ZrO₂:(Sc,Cl) in the polar Pca2₁ phase, 3.12% cation-site Sc and 1.56% anion-site Cl, no applied stress, random alloy modelled by one Zr₃₁ScO₆₃Cl SQS, single-domain, axis convention: 1 the longest axis, 3 parallel to P on the fluorite-referenced branch | HSE06 (remark: not checked against measurements) | stiffness tensor element c11 334 GPa | stiffness tensor element c22 388 GPa | stiffness tensor element c33 377 GPa | stiffness tensor element c23 122 GPa | stiffness tensor element c13 87 GPa | stiffness tensor element c12 125 GPa
interstitial F in amorphous In-Zn oxide (In:Zn = 1:3), at a site where it rests at charge -1 as a fluoride ion, with F bonded to Zn at 2.04 Å, Zn at 2.09 Å, Zn at 2.26 Å, Fermi level at the conduction band minimum, against ½F2 | HSE06 (remark: a learned potential made the glass; not checked against measurements; one site in one model) | defect formation energy, q = -1 -3.01 eV